Simulation summary

Q: What does DFT (PBEsol) give for Cu substituting for Pt (site 2 of 2) in PdPtS2 [Pmm2] (1 in 8)?
A: The unit-cell parameter a is 3.466 Å, the lattice constant b is 6.085 Å, the c is 6.945 Å, the average distance from the dopant site to its 4 nearest neighbors is 2.274 Å and the ΔV_atom/V_atom is -0.171 %.

Task: estimate the TASK result for a neutral Ga vacancy in zinc-blende GaP [F-43m] (32-atom cell) (remark: doubtful: the moment doesn't fit the electron count, so bands are partly filled on this k-mesh).
Answer: calculated widest band gap in the vicinity of the Fermi level 1.946 eV and calculated E_LUMO − E_HOMO 0.000 eV
In the lab, GaP (F-43m) shows a band gap of 2.24 eV (p-type).

Task: estimate the r2SCAN meta-GGA result for a neutral Li-on-Mg antisite defect (Li_{Mg}) (site 7 of 7) in orthorhombic intermetallic LiMg14Sn [Amm2] (32-atom host supercell).
Answer: N(E) within ~0.4 eV of EF 0.355 states/eV per atom

Q: What does RPBE give for the neutral Br self-interstitial (Br_{i}) in cubic rubidium hexabromoantimonate(IV) [Fm-3m] (36-atom host supercell) (remark: doubtful)?
A: The N(E) within ~0.4 eV of EF is 0.225 states/eV per atom.

Q: What does PET-OMat-S (machine-learned potential) give for a neutral Al vacancy in AlSb [P3m1] (under +2.25% of biaxial strain in the (0001) plane, 36-atom cell, Sb-rich)?
A: The formation energy is 2.25 eV.

Task: estimate the PBE+D3(BJ) result for trigonal ordered HfSe1.5S0.5 [P-3m1].
Answer: heat of formation -1.42 eV per atom

Q: What does DFT-LDA give for Sr2NbTiO6 [P4/mmm]?
A: The mean atomic volume is 12.1 Å³/atom.

Q: What does r2SCAN meta-GGA give for a neutral In-on-Ga antisite in InGaMgO4 [R3m] (28-atom cell, from the pure elements)?
A: The formation energy is 1.36 eV.

Q: What does HSE06@PBE give for Na2CO3 [C2/m]?
A: The calculated E_gap is 5.91 eV.

Task: estimate the DFT (PBEsol) result for a Bi atom occupying a Hf lattice site (Bi_{Hf}) in tetragonal ordered Hf0.5Zr0.5O2 [P-4m2] (dopant: Bi, 25%).
Answer: net magnetic moment of the simulation cell (spin only) 1 Bohr magnetons and largest local spin magnetic moment μ_spin 0.116 Bohr magnetons

Q: What does HSE06 hybrid DFT give for an atomically thin sheet of 2H-tin disulfide (2 ML)?
A: The CBM depth below vacuum is 4.99 eV.
Experiment gives SnS2 (P-3m1) an electron affinity of 4.16 eV (single crystal, 300 K, slight surface contamination, possible band bending, XPS and IPES).

Q: What does DFT (PBEsol) give for a neutral Cu-site vacancy (V_{Cu}) in L11 CuNi [R-3m] (32-atom host supercell)?
A: The N(E) within ~0.4 eV of EF is 1.256 states/eV per atom.

Task: estimate the HSE06@PBE result for GaAlSbAs [R3m].
Answer: calculated widest band gap in the vicinity of the Fermi level 0.989 eV and calculated E_LUMO − E_HOMO 0.989 eV

Task: estimate the DFT (PBEsol) result for trigonal Sn2GeSeTe2 [P3m1].
Answer: heat of formation -0.26 eV per atom

Q: What does DFT (PBE) give for a Ga atom occupying a Cd lattice site (Ga_{Cd}) in a sheet of cadmium iodide (1/12 substitution)?
A: The ionization potential is 5.35 eV.

Q: What does revPBE give for a (11-20)-oriented surface of hexagonal lead sulfide [P6_3mc] (thickness t = 8.2 Å)?
A: The CBM depth below vacuum is 3.26 eV.
When PbS (Fm-3m) is measured, the electron affinity is 4.6 eV (300 K).

Task: estimate the DFT-LDA result for a Ba atom occupying a K lattice site (Ba_{K}) in tetragonal potassium copper hydride KCuH3 [I4/mcm] (1/8 substitution) (remark: doubtful: it includes the strain energy of another functional's geometry).
Answer: energy of substitution -1.78 eV

Task: estimate the DFT (PBE) result for a Fe atom occupying a Ru lattice site (Fe_{Ru}) (site 1 of 7) in orthorhombic intermetallic Ru11Pt [Pmm2] (dopant: Fe, 9.09%).
Answer: unit-cell parameter a 2.717 Å, lattice constant b 12.89 Å, c 4.709 Å, average distance from the dopant site to its 12 nearest neighbors 2.676 Å and ΔV_atom/V_atom -1.169 %

Q: What does PET-MAD-S 1.6 (machine-learned potential) give for a neutral Sb-site vacancy (V_{Sb}) in tetragonal ordered In0.5Al0.5Sb [P-4m2] (relative to the pure elements, supercell of 32 atoms)?
A: The formation energy is 2.81 eV.

Q: What does DFT (PBE) give for a Zn atom occupying an Al lattice site (Zn_{Al}) in rhombohedral ordered InGa0.5Al0.5O3 [R3] (1/4 substitution)?
A: The unit-cell parameter a is 5.300 Å, the c is 14.02 Å, the average distance from the dopant site to its 6 nearest neighbors is 2.116 Å and the ΔV_atom/V_atom is 1.401 %.

Q: What does PET-OMat-S (machine-learned potential) give for In substituting for Si (site 2 of 3) in GeSi5C5Sn [R3] (1 in 10)?
A: The energy of substitution is 3.06 eV.

Q: What does DFT (PBEsol) give for orthorhombic palladium nickel silicide PdNiSi2 [Pmn2_1]?
A: The mean atomic volume is 13.3 Å³/atom.

Task: estimate the MS2 result for a P atom occupying a S lattice site (P_{S}) in trigonal PtTiS2Se2 [P-3m1] (1/8 substitution).
Answer: N(E) within ~0.4 eV of EF 0.229 states/eV per atom

Task: estimate the r2SCAN meta-GGA result for a (100)-oriented surface of tetragonal yttrium ruthenium silicide YRu2Si2 [I4/mmm] (thickness t = 8.3 Å).
Answer: WF 4.47 eV